First-principles data

Q: What does MACE-MPA-0 (machine-learned potential) give for ZnAuY$_{2}$ (space group P4/mmm, #123) (remark: without LO-TO splitting)?
A: The top optical phonon is 139 cm⁻¹.